First-principles data

- LiSnBr<sub>3</sub>, two-dimensional structure: DFT-HSE06 calculated maximum bandgap in the neighbourhood of the Fermi energy 3.621 eV, calculated E<sub>LUMO</sub> − E<sub>HOMO</sub> 3.621 eV